crystal  case  method  remark  ΔV_rel (q = -1, E_F = E_V) [Å3]  relaxation volume in charge state -1 with the Fermi level at the conduction band minimum [Å3]  strain derivative of the defect formation energy, dE_f/dε, for biaxial tension in the (001) plane, q = -1, E_F at the VBM [meV/%]  first derivative of the defect formation energy with respect to tensile strain, [100] uniaxial stress, q = -1, Fermi level pinned at the top of the valence band [meV/%]
4H-SiC  Cu_{Si} defect, in its lowest form at each charge  DFT (r2SCAN)  not checked against measurements  3.6  3.2  6  2